First-principles data

Calculations on Co2Ag3Cu2 (space group C2/m) with PBEsol+DMFT yield a largest long-lived d-shell local moment in the paramagnetic state of 1.322 μB, a highest instantaneous on-site magnetic moment of the d electrons of 1.720 μB and a quasiparticle mass enhancement factor m*/m_b of 4.703.
Calculations on Mn4C2PSe (space group P-6m2) with PBEsol+DMFT yield a largest long-lived d-shell local moment in the paramagnetic state of 2.085 μB and a highest instantaneous on-site magnetic moment of the d electrons of 2.721 μB.
Calculations on MnSnNi6 (space group P4/mmm) with PBEsol+DMFT yield a largest long-lived d-shell local moment in the paramagnetic state of 3.478 μB and a highest instantaneous on-site magnetic moment of the d electrons of 3.652 μB.
With PBEsol+DMFT, we obtain for HfZrCo2Au2Zn2 (space group P-4m2) a largest long-lived d-shell local moment in the paramagnetic state of 0.975 μB, a highest instantaneous on-site magnetic moment of the d electrons of 1.582 μB and a quasiparticle mass enhancement factor m*/m_b of 2.824.
With PBEsol+DMFT, we obtain for RuRhCo6 (space group Pmm2) (under biaxial strain of -1% in the (001) plane) a largest long-lived d-shell local moment in the paramagnetic state of 0.751 μB, a highest instantaneous on-site magnetic moment of the d electrons of 1.621 μB and a quasiparticle mass enhancement factor m*/m_b of 1.974.
With PBEsol+DMFT, we obtain for CsTlRuBr6 (space group F-43m) a largest long-lived d-shell local moment in the paramagnetic state of 1.747 μB and a highest instantaneous on-site magnetic moment of the d electrons of 2.144 μB.
Calculations on Sc2HfTiRu2Co2 (space group P4mm) ([001], [110] shear strain component = +3.38%) with PBEsol+DMFT yield a largest long-lived d-shell local moment in the paramagnetic state of 0.262 μB, a highest instantaneous on-site magnetic moment of the d electrons of 1.577 μB and a quasiparticle mass enhancement factor m*/m_b of 1.418.
Calculations on CaVCrB6 (space group Imm2) (under biaxial strain of -1.6% in the (001) plane) with PBEsol+DMFT yield a largest long-lived d-shell local moment in the paramagnetic state of 0.231 μB, a highest instantaneous on-site magnetic moment of the d electrons of 1.868 μB and a quasiparticle mass enhancement factor m*/m_b of 1.169.